Simulation summary

We ran DFT-PBEsol on HfPtPdZn in I-4m2, no. 119 and found that its formation energy per atom is -0.81 eV/atom.
We ran MACE-MPA-0 (machine-learned potential) on YCoIn5 in P4/mmm, no. 123 and found that its formation energy per atom is -0.26 eV/atom.